1. VFeNiAl in #216: r2SCAN net magnetization 0.50 Bohr magnetons per atom
2. KAgTcBr6 in #163: r2SCAN+rVV10 net magnetization 0.00 Bohr magnetons per atom
3. TiAuZn4 in #191: r2SCAN net magnetization 0.00 Bohr magnetons per atom
4. Tl2PaBr6 in P21/c: r2SCAN+rVV10 net magnetization 0.11 Bohr magnetons per atom
5. Ti3FeNi2 in P4/mmm: r2SCAN net magnetization 0.12 Bohr magnetons per atom
6. Zr5Co2Au in I4/mcm: r2SCAN net magnetization 0.00 Bohr magnetons per atom
7. Li8NpSe6 in #148: r2SCAN net magnetization 0.00 Bohr magnetons per atom
8. Yb5Ge4 in #62: r2SCAN net magnetization 0.22 Bohr magnetons per atom
9. SrGdCrO4 in #107: r2SCAN+U net magnetization 0.00 Bohr magnetons per atom
10. Zr4Co3Rh in R-3m: r2SCAN net magnetization 0.48 Bohr magnetons per atom
11. Eu2Sc2Ge2O in #139: r2SCAN net magnetization 1.99 Bohr magnetons per atom
12. W3Mo4Cr in #123: r2SCAN net magnetization 0.03 Bohr magnetons per atom
13. Ti5SnSi2 in #140: r2SCAN net magnetization 0.00 Bohr magnetons per atom
14. Ca2NiRh in #160: r2SCAN+rVV10 net magnetization 0.07 Bohr magnetons per atom
15. Ba4Sr3Ca4 in #12: r2SCAN net magnetization 0.00 Bohr magnetons per atom
16. InCrMo2O8 in #164: r2SCAN+U net magnetization 0.00 Bohr magnetons per atom
17. Rb2CdNp2Se6 in C2/m: r2SCAN+rVV10 net magnetization 0.00 Bohr magnetons per atom
18. CuTcBr6 in #12: r2SCAN+rVV10 net magnetization 0.00 Bohr magnetons per atom
19. Ti4Nb3 in #11: r2SCAN net magnetization 0.00 Bohr magnetons per atom
20. BaFeCoAs2 in #119: r2SCAN net magnetization 0.00 Bohr magnetons per atom
21. Ba2Sr6Au in #225: r2SCAN net magnetization 0.03 Bohr magnetons per atom
22. Zr2CrPd in #123: r2SCAN net magnetization 0.32 Bohr magnetons per atom
23. AgCuBr4 in #15: r2SCAN+U+rVV10 net magnetization 0.00 Bohr magnetons per atom
24. Ca5Cu2Rh2O12 in P1: r2SCAN net magnetization 0.00 Bohr magnetons per atom